Calculated properties

C$_{15}$H$_{17}$F$_2$NO$_2$ (P2$_1$); r2SCAN+rVV10; distance to the next valence band 0.04 eV
NaLiHgTe$_2$ (C2/m); HSE06; calculated least direct gap 1.45 eV; calculated band gap with spin-orbit coupling 1.07 eV; calculated least direct gap with spin-orbit coupling 1.25 eV
Sc$_2$Ru$_2$In (Immm); r2SCAN; mean Bader basin volume (Sc) 11.4 Å³; mean Bader basin volume (Ru) 24.7 Å³; mean Bader basin volume (In) 21.6 Å³
Y11Co4In9 (Cmmm); r2SCAN; states at the Fermi level per eV per atom of its element (Y 4d) 0.61; states at the Fermi level per eV per atom of its element (Co 3d) 0.33; states at the Fermi level per eV per atom of its element (In 5s) 0.032; states at the Fermi level per eV per atom of its element (In 5p) 0.28
K$_2$Zr$_3$Cl$_9$ (C2/m); r2SCAN+rVV10; other spins edge below the valence band top 0.22 eV; other spins edge above the conduction band bottom 0.46 eV
Pd$_5$AgAu$_2$ (Pbam); r2SCAN; resistivity times mean free path along worst axis 14.1 ×10⁻¹⁶ Ω m²
LaY$_4$Al$_2$ (R-3m); r2SCAN; permittivity at 633 nm (ε1) 0.76; permittivity at 633 nm (ε2) 26
Sr3Ga4 (Immm); r2SCAN; states at the Fermi level 0.59 per eV per atom
K$_3$PaV$_2$O$_8$ (C2/m); HSE06; sizes of the largest moments within atomic spheres (V) 0.66 μB
Ta$_4$GeC$_2$P (P-6m2); r2SCAN; electrons per atom (filled shells, C 2p) 3.3; band centre from the Fermi level (filled shells, C 2p) -5.28 eV; electrons per atom (filled shells, P 3p) 3.7; band centre from the Fermi level (filled shells, P 3p) -4.71 eV
Ba$_2$NpTiO$_6$ (Fm-3m); r2SCAN+U; sizes of spin moments (with spin-orbit coupling, Np) 2.43 μB
ZrPt2Cu (Pmmn); r2SCAN; mean Bader basin volume (Zr) 11.9 Å³; mean Bader basin volume (Pt) 19.5 Å³; mean Bader basin volume (Cu) 12.0 Å³
La$_2$YS$_3$ (I4/mmm); r2SCAN; nearest neighbours (Y–S) 2.76 Å; nearest neighbours (La–S) 2.90 Å
ZrRhCu (Cmcm); r2SCAN; width of hyperbolic range 0.00 eV; mean interband ε2 from 800 to 2500 nm 39
Ta3Ru4Ge (Pmmm); r2SCAN; colour CIELAB (L*) 79; colour CIELAB (a*) -1; colour CIELAB (b*) -1; colour CIELAB (C*) 2
AgBi$_2$Se$_3$Cl (P2$_1$/m); r2SCAN+rVV10; band centre from the valence band top (filled shells, Se 4p) -2.62 eV; electrons per atom (filled shells, Cl 3p) 5.5; band centre from the valence band top (filled shells, Cl 3p) -3.18 eV
PrCuSn (P6$_3$/mmc); r2SCAN; mean Bader basin volume (Pr) 22.2 Å³; mean Bader basin volume (Cu) 19.2 Å³; mean Bader basin volume (Sn) 31.1 Å³
Rb$_2$ReI$_2$Cl$_4$ (C2/m); r2SCAN+rVV10; electron density of states mass 12 m_e; effective density of conduction states at 300 K 9.8e+20 per cm³; distance to the next conduction band of its spin 0.00 eV; hole mass 3.0 m_e; hole density of states mass 4.5 m_e; effective density of valence states at 300 K 2.4e+20 per cm³
MnNi$_3$Al$_4$ (P4/mmm); r2SCAN; colour CIELAB (L*) 71; colour CIELAB (a*) 4; colour CIELAB (b*) -4; colour CIELAB (C*) 6
Ta$_7$Nb$_2$ (P-3m1); r2SCAN; mean Bader charge (Ta) -0.05 e; mean Bader charge (Nb) 0.18 e
Ba$_3$ZrS$_5$ (I4/mcm); r2SCAN+rVV10; field gradient Vzz (Zr) -3.42 ×10²¹ V/m²; field gradient's asymmetry (Zr) 0.00; quadrupole coupling size (Zr) 14.6 MHz; highest NQR line (Zr) 4.37 MHz
CuAsS$_2$ (Pnma); r2SCAN+rVV10; mean Bader charge (Cu) 0.57 e; mean Bader charge (As) 0.83 e; mean Bader charge (S) -0.70 e
HfNb3C4 (Pm-3m); r2SCAN; wavelength (dip in reflectance) 490 nm; reflectance (dip in reflectance) 34 %
CoMnS$_4$ (P2$_1$/c); r2SCAN; elastic constant (C44) 73.9 GPa; elastic constant (C55) 84.6 GPa; elastic constant (C66) 88.0 GPa; elastic constant (C15) -17.2 GPa; elastic constant (C25) 6.3 GPa; elastic constant (C35) -17.6 GPa
Hf3Fe8Sn (R3m); r2SCAN; states at the Fermi level per eV per atom of its element (Hf 5d) 0.29; states at the Fermi level per eV per atom of its element (Fe 3d) 0.31; states at the Fermi level per eV per atom of its element (Sn 5s) 0.023; states at the Fermi level per eV per atom of its element (Sn 5p) 0.27
Y2Ag3ScTe6 (C2/m); HSE06; calculated least direct gap 1.65 eV; calculated band gap with spin-orbit coupling 0.93 eV; calculated least direct gap with spin-orbit coupling 1.41 eV
Sr$_3$Fe$_2$RhO$_9$ (P-3m1); r2SCAN+U; energy above hull 13 meV/atom; density 5.66 g/cm³
AgMnPdO4 (Imma); r2SCAN+SOC; magnetic anisotropy constant 1.37 MJ/m³; magnetic anisotropy energy 0.72 meV per magnetic atom
BaSrNi$_2$ (Amm2); r2SCAN; net magnetic moment 0.0 μB/atom
AgRhMo2O8 (P-3m1); r2SCAN; electron density of states mass 14 m_e; effective density of conduction states at 300 K 1.3e+21 per cm³; distance to the next conduction band 0.07 eV; hole mass 2.8 m_e; hole density of states mass 6.8 m_e; effective density of valence states at 300 K 4.4e+20 per cm³
ScNiPdIn (F-43m); r2SCAN; plasma frequency 5.65 eV; rms Fermi velocity 6.13 ×10⁵ m/s; resistivity times mean free path 9.57 ×10⁻¹⁶ Ω m²
ScNb$_2$Si$_2$ (P4/mbm); r2SCAN; absorption of a small sphere in water (400 to 700 nm) 11 μm²/μm³; absorption of a small sphere in water (700 to 1350 nm) 4.6 μm²/μm³